Crystal; System; Theory; Remark; Shortest interfacial O–Ir bond, adsorbate O to surface Ir [angstrom]; Adsorbate O–O bond length [angstrom]; O–H bond length in the adsorbate [angstrom]
OOH on CH2CHCH2-precovered Ir(111) (2.9 CH2CHCH2/nm²); periodic surface cell of 1.03 square nanometres; rev-vdW-DF2; an adsorbed state may be short-lived; 1.97; 1.46; 1.00